Simulation summary

HSE06 hybrid DFT gives tetragonal PtNi2CuGa4 intermetallic (space group P4mm) a formation enthalpy of -0.39 eV per atom.
DFT (PBEsol) gives tetragonal chromium iron gallium nitride Cr2FeGaN (space group P4/mmm) ((001)-plane biaxial strain: +2.4%) a cell volume per atom of 11.0 Å3/atom.